When the (10-11) surface of HfMn6Sn6 (P6/mmm) is calculated with r2SCAN, the surface energy σ is 0.94 J m⁻².
We ran r2SCAN on a (11$\bar{2}$6)-oriented Dy$_3$Ir$_7$B$_2$ surface (R$\bar{3}$m, #166) and found that its surface energy σ is 2.06 J m⁻².